{"formula": "Ga2Al2N3Sb", "sg": "C2", "xc": "r²SCAN+D3(BJ)", "electronic DOS in a window of about ±0.2 eV centered on the Fermi energy [states/eV per atom]": 0.034}
{"formula": "In7NP6", "sg": "#119", "xc": "PBEsol", "remark": "without LO-TO splitting", "highest optical phonon frequency at Γ [cm-1]": 390}
{"formula": "HfTaNi4Si4", "sg": "#65", "case": "at 15 GPa", "xc": "r²SCAN", "lowest zone-center optical phonon frequency (negative if imaginary) [cm-1]": 107.7}
{"formula": "Zr2Nb2CN3", "sg": "P4mm", "xc": "PBEsol", "remark": "without LO-TO splitting", "highest optical phonon frequency at Γ [cm-1]": 652}
{"formula": "AlNbO4 (aluminum orthoniobate)", "sg": "#216", "xc": "LDA+U", "mean atomic volume [Å³/atom]": 23.3}
{"formula": "Ta3Mo2", "sg": "#139", "xc": "r²SCAN", "resistivity ρ at 300 K [μΩ·cm]": 10.0}
{"formula": "Ba2HfZrO6", "sg": "P4/mmm", "case": "-2.4% biaxial strain in the (001) plane, other dimensions held", "xc": "LDA", "calculated energy band gap [eV]": 3.20}
{"formula": "CrSe2 (chromium diselenide)", "sg": "#63", "xc": "optPBE-vdW", "largest local magnetic moment (spin contribution) [Bohr magnetons]": 0.808}
{"formula": "Li2SnO3 (lithium metastannate)", "sg": "#65", "xc": "PBEsol", "ΔH_f [eV atom⁻¹]": -1.94}
{"formula": "BaPdBi2", "sg": "Cmcm", "xc": "PET-MAD-S 1.6 (machine-learned potential)", "remark": "without LO-TO splitting", "highest optical phonon frequency at Γ [cm-1]": 144}
{"formula": "Ta3Nb2N5", "sg": "P-6m2", "xc": "PBEsol", "second-order elastic constant C33 [GPa]": 838.2, "second-order elastic constant C44 [GPa]": 246.9, "Poisson's ratio from the Hill-averaged bulk and shear moduli": 0.217, "v_L (polycrystal) [km/s]": 7.391, "transverse sound velocity v_t of the polycrystalline aggregate [km/s]": 4.441, "Debye temperature (elastic) [K]": 664.9}
{"formula": "Ba2SrSnO", "sg": "#123", "xc": "r²SCAN", "a-axis lattice constant [Å]": 5.430, "c lattice constant [Å]": 5.258, "ρ [g/cm^3]": 5.324, "mean nearest-neighbour distance [Å]": 2.893}